Simulation summary

thermal ALD of MoSi2 on Si-terminated hexagonal MoSi2(10-11) from MoOCl4, then SiH3Cl, doses: 10 Pa for 2 s then 100 Pa for 10 s, with 5 s purges; a mean-field microkinetic model on rev-vdW-DF2 (worse than guessing on published processes) (remark: this model missed its lab check; some by-products' volatility is assumed; whether it grows is reversed if a metal atom can join or leave the film with one halogen; saturation is unsure, as dense layers rebuild the surface; rests on which adsorbates are assumed to crowd each other; the film may be impure; by-products leave only because the model's crowding weakens their binding; a dose's limit may be the assumed depth at some temperatures); low-temperature edge of the ALD window for temperatures scanned from 50 to 400 °C: 400 °C; maximum ALD window temperature in a 50–400 °C scan: 400 °C
thermal ALD of Mo on Mo(111) from MoCp(CO)2(NO), then O2, doses: 10 Pa for 2 s then 100 Pa for 10 s, with 5 s purges; a mean-field microkinetic model on rev-vdW-DF2 (worse than guessing on published processes) (remark: this model missed its lab check; the growth of metal is probably false, as such processes give oxides; the precursor already loosens a ligand as it lands; the model has no sink for the precursor's carbon, so any that stays limits growth; saturation is unsure, as dense layers rebuild the surface; rests on which adsorbates are assumed to crowd each other; the precursor may go on decomposing, so the real window may end far lower; the film may be impure); low-temperature edge of the ALD window for temperatures scanned from 50 to 400 °C: 325 °C